Computed values

m-HfO2, pair made of a vacancy on the oxygen sublattice and tungsten substituting for hafnium, O site with Hf coordination number 4 and average bond distance 2.20 Å, supercell moment 2 μB for charge 0, 3 μB for charge -1, metastable atomic arrangement for charge -1; DD-r2SCAN (remark: the host also self-traps holes; such values missed their lab check); vertical photoluminescence energy for hole capture at charge -1: 4.85 eV; vertical hole photoionization energy of the defect in charge state 0: 6.51 eV
Si-I, pair made of substitutional antimony and substitutional gold, charge -1, spin 1/2, about Cs symmetry, nucleus: Si with 4 Si at 2.32 to 2.36 Å, 3.84 Å from the atom with the most spin, mean of 2 alike; hybrid DFT (HSE06) (remark: the isotropic part lacks core polarization); eigenvalue of A(²⁹Si) closest to zero: -15.7 MHz; intermediate-magnitude principal value of the ²⁹Si hyperfine tensor: -15.9 MHz; ²⁹Si A-tensor eigenvalue of greatest magnitude: -23.2 MHz
step NH3* + F* → NH2* + HF* on Mo(321) with a preadsorbed F coverage of 10.8 nm⁻², in-plane cell area 1.11 nm²; harmonic transition-state theory on RPBE//rev-vdW-DF2; lg(k_rev/s⁻¹) at 300 °C, site-normalised, unit coverages: 6.7
In-site Ti near the a-HfO2/a-In2O3 interface, 3.0 Å from interface 1 on the amorphous In2O3 side; hybrid DFT (HSE06) (remark: one site in one model; a metastable level; the glass itself may hold the carrier); (+2/+1) charge transition level above the VBM of amorphous In2O3: 0.92 eV
RuO2 (space group P42/mnm), rutile-type, (010)[001] shear, all other stress components relaxed; DFT (r2SCAN) (remark: run without spin, though a magnetic state lies lower at the highest stress; past the first instability in r2SCAN); lowest phonon frequency on a small supercell's q-grid at shear strain γ = 26.2% (zone-center acoustic modes omitted, negative for an unstable mode): -2.31 THz
In-Ga-Zn oxide (amorphous, 5:1:3 metal atomic ratio), In atom (bonded to 5 O; 2.73 Å from the defect) at an O vacancy holding two H (charge +2; as one H on metal and a hydroxyl; the missing O was bonded to 2 In and 2 Zn; nearest metals In at 1.9 Å, Zn at 2.1 Å, Zn at 2.2 Å, In at 2.6 Å and Zn at 3.7 Å); DFT (r2SCAN) (remark: not checked against measurements; a learned potential made the glass; without the cell's charged background, about 0.2 eV higher per unit of positive charge; with the core hole its sign may differ); In 1s BE shift (initial state only) vs. mean In BE of the defect-free film: 0.30 eV; initial-state In 1s core-level binding energy shift relative to the same atom in the defect-free structure: 0.13 eV
gas-phase reaction between Ta(N(CH3)2)5 and Si2H6 that forms TaH(N(CH3)2)4 and CH3N(CH3)SiH2SiH3; transition-state theory with Eckart tunneling on PW6B95-D3(BJ)//ωB97X-D3(BJ) (remark: not checked against measurements); common logarithm of the high-pressure limiting rate coefficient in cm³ molecule⁻¹ s⁻¹ at 100 °C: -20.9; common logarithm of the high-pressure limiting rate coefficient in cm³ molecule⁻¹ s⁻¹ at 200 °C: -19.8; common logarithm of the high-pressure limiting rate coefficient in cm³ molecule⁻¹ s⁻¹ at 300 °C: -19.1; common logarithm of the high-pressure limiting rate coefficient in cm³ molecule⁻¹ s⁻¹ at 400 °C: -18.6
p(2×2) asymmetric-dimer reconstruction of clean Ge(100), Al atom (in C4H10AlO; bonded to O and C, and to 2 Ge of the surface) of the adsorbed product of the step AlMe2(OiPr) → AlMe(OiPr)* + Me*, coverage = 0.78/nm2; r2SCAN ΔSCF on r2SCAN+rVV10 geometries (remark: its lab check passed, but had no case like this; its calibration, in a metal, may not carry over; the product may have lower forms); Al 2p3/2 core-level binding energy (CLBE, from the surface's pre-adsorption vacuum level, aligned to one measured peak): 78.69 eV